DFT results

Q: What does HSE06 give for Ga2Si2O7 (space group #12) (-3.6% uniaxial strain parallel to [001])?
A: The calculated direct band gap is 5.636 eV.

Q: What does PBEsol give for RbLi2SbCl6 (space group R-3) (remark: doubtful)?
A: The hole eff. mass (directional harmonic avg.) is 4.001 m0.

Q: What does HSE06 give for Cd2Hg3ZnS6 (space group P3m1)?
A: The calculated direct band gap is 1.150 eV and the hole eff. mass (directional harmonic avg.) is 0.338 m0.

Task: estimate the rev-vdW-DF2 result for ordered PbS0.25Se0.5Te0.25 (space group #12) ((001) biaxial strain, ε = -0.75%) (remark: doubtful: the gap is so narrow that the bands may be inverted).
Answer: CBM effective mass 0.12 m0

Task: estimate the PBEsol result for ordered RbTe0.5Se0.5S2 (space group #1) (-2.4% uniaxial strain parallel to [001]).
Answer: energy relative to the unstrained structure 0.821 meV atom⁻¹ and stress along the uniaxial loading direction (positive for tension) -0.367 GPa

Q: What does r²SCAN+D3(BJ)-ATM give for C16H16N2S4 (space group #2) (at 2 GPa)?
A: The volume per atom is 9.4 Å3/atom.

Task: estimate the vdW-DF-cx result for Ni3C (nickel carbide) (space group #182).
Answer: DOS within ~0.2 eV of EF 0.667 states/eV per atom

Task: estimate the r²SCAN+SOC result for intermetallic Sc4PdPt2Ga (space group #166).
Answer: DOS within ~0.2 eV of EF 0.536 states/eV per atom